Tersoff (force field) gives ordered Si0.5Ge0.5 (space group Pmma, orthorhombic) (at 3 GPa) a V/N of 20.6 Å3/atom. RPBE predicts that manganese silver zinc nitride (Mn6AgZnN2) (space group P4/mmm, tetragonal) (+3% uniaxial strain along [110], other dimensions held) has a DOS near EF (about ±0.2 eV) of 0.888 states/eV per atom, a spin polarization near EF of 6.59 % and a maximum spin magnetic moment on a single atom of 3.085 μB.